Simulation summary

* Sr2VO4F (I41/amd, No. 141): r²SCAN net magnetization 0.00 μB per atom
* Ti5NiN (P4/mmm): r²SCAN net magnetization 0.27 μB per atom
* BaIr5B3 (Cm): r²SCAN net magnetization 0.00 μB per atom
* full-Heusler Ni2ZrSn: r²SCAN net magnetization 0.00 μB per atom